| crystal | symmetry | system | functional | remark | ionization energy [eV] |
|---|---|---|---|---|---|
| GeBiSbTe4 | R3m | sheet, 1 layer | HSE06 hybrid DFT | doubtful | 5.3 |
| wolframite-type ScTaO4 | P2/c | (001) surface, 5.1 Å film | DFT-LDA | - | 7.2 |
| In2Sb2Te5Se | - | sheet | r2SCAN meta-GGA | doubtful | 4.9 |
| tetragonal MoCaO$_4$(001) surface | I4$_1$/a | film 13.8 angstroms in thickness | DFT (PBE) | - | 7.1 |